Simulation summary

r²SCAN run on In at the Σ7 (21-30)[0001] symmetric tilt grain boundary in hcp Ru, substituting on the most open Ru site, one solute atom per 0.61 nm² (remark: this method missed its lab check) finished: segregation energy ΔE_seg from a bulk Ru substitutional site (negative if bound) = -1.81 eV